DFT results

Q: What does r2SCAN+U give for cubic NeFe<sub>2</sub>F<sub>6</sub> (Fm-3m)?
A: The E<sub>form</sub> is -2.3 eV per atom.

Q: What does DFT-r2SCAN give for Ac2Au2ZnSn (Pmma)?
A: The shear modulus μ is 27 GPa and the Young's modulus is 70 GPa.

Q: What does DFT-r2SCAN give for monoclinic Li<sub>2</sub>NiCoO<sub>4</sub> (P2/m)?
A: The ρ<sub>calc</sub> is 4.99 g/cm^3, the formation energy with respect to competing phases is 2 meV atom⁻¹, the cohesive energy E<sub>c</sub> is 4.64 eV per atom and the DOS at E<sub>F</sub> is 0.07 per eV per atom.

Q: What does DFT-r2SCAN give for hexagonal Ba<sub>3</sub>CrN<sub>3</sub> (P6<sub>3</sub>/m)?
A: The E<sub>form</sub> is -0.9 eV per atom.

Q: What does DFT-r2SCAN give for Bi2ThO3F4 (P63/mmc)?
A: The mean atomic volume is 14 Å3/atom.

Q: What does an optimally tuned hybrid give for cubic NaLiF<sub>2</sub> (Fd-3m)?
A: The computed E<sub>gap</sub> is 13.4 eV.

Q: What does DFT-r2SCAN give for tetragonal EuCuSF (P4/nmm)?
A: The E<sub>form</sub> is -2.3 eV per atom.

Task: estimate the DFT-PBE result for YRh5 (F-43m).
Answer: ρ<sub>calc</sub> 10.13 g/cm^3, formation energy with respect to competing phases 197 meV atom⁻¹, cohesive energy E<sub>c</sub> 5.65 eV per atom and DOS at E<sub>F</sub> 1.86 per eV per atom

Task: estimate the DFT-r2SCAN result for rhombohedral ScMgCo<sub>3</sub>Ni (R3m).
Answer: mean atomic volume 13 Å3/atom

Task: estimate the HSE06+D3 result for tetragonal HgCdSe<sub>2</sub> (P-4m2).
Answer: mean atomic volume 28 Å3/atom

Q: What does r2SCAN+D4 give for NH4H2PS2 (Cmme)?
A: The net spin moment is 0.0 μB per atom.

Task: estimate the DFT-r2SCAN result for monoclinic MoSiO<sub>4</sub> (C2/m).
Answer: computed minimum vertical gap between the valence and conduction bands 1.50 eV